Calculated properties

At the r2SCAN meta-GGA level, Co₂Mn₃O₈ (Pmn2₁) (remark: without LO-TO splitting) shows a highest Γ-point phonon frequency of 696 cm^-1.

At the G0W0 with spin-orbit coupling level, RhNbO4 (I41md) shows a theoretical electronic band gap of 1.94 eV.

At the Boltzmann equation in r2SCAN level, CdAlSbTe (R3m) shows a relative coherence contribution to the lattice thermal conductivity at 300 K (BTE, r2SCAN) of 0.55 %, a ratio of largest to smallest principal lattice thermal conductivity at 300 K from the phonon Boltzmann equation at the r²SCAN level of 1.39, a smallest eigenvalue of the κL tensor at 300 K (r2SCAN-BTE) of 7.01 W/(m·K), a mean relative phonon linewidth at 300 K (BTE, r2SCAN) of 0.86 % and an average lattice thermal conductivity at 300 K (r2SCAN) of 8.84 W/(m·K).

According to r2SCAN meta-GGA, ZnGeAsP (I212121) has a theoretical electronic band gap of 1.17 eV.

According to r2SCAN, harmonic, BiGaO3 (Pcca) has a lowest zone-centre optical mode frequency calculated with r2SCAN (negative if imaginary) of 20 cm^-1, a largest vibrational wavenumber at the Brillouin-zone centre (r2SCAN, LO shift omitted) of 738 cm^-1, a softest cell-doubling zone-boundary phonon in r2SCAN (imaginary frequencies given as negative) of 11 cm^-1, a softest unstable phonon frequency calculated with the r2SCAN functional (negative, or 0 if there is none) of 0 cm^-1, a maximum phonon frequency (r2SCAN) of 738 cm^-1 and a mean vibrational frequency from the r²SCAN functional of 317 cm^-1.

At the r2SCAN+U, with Gd³⁺ and U = 5 eV level, Gd₂RuPt (P4/mmm) (U: 5, valence: 3) shows a position of the highest occupied 4f level (r2SCAN+U) of -7.4 eV and an energy position of the first unoccupied 4f state from r²SCAN+U of 4.3 eV.

At the r2SCAN meta-GGA level, Sr2Rh12Sn7 (P-6) shows a volume per atom of 18.6 Å^3/atom.

According to Boltzmann transport at a constant relaxation time (r2SCAN's bands fitted to HSE06's, with spin-orbit coupling), Ga₄SnSb₂Se (I4̄) (temperature: 600, bands: hse06, doping: 19) has a thermoelectric power from the band structure alone for 10¹⁹ electrons/cm³ at 600 K of -228 uV/K, a conductivity mass of electrons (n = 10¹⁹ cm⁻³, T = 600 K) of 0.16 mₑ, a Nv*K* (n-type, 10¹⁹ cm⁻³, 600 K) of 2.4, a doping-optimized n-type power factor at 600 K for a 10 fs scattering time of 12.4 μW/(cm K²), a peak thermoelectric power factor (PF) for electrons along the most favorable axis at 600 K with a constant relaxation time of 10 fs of 13.6 μW/(cm K²) and an n-type power factor anisotropy at 600 K (best-axis peak over worst-axis value at the same doping) of 1.4.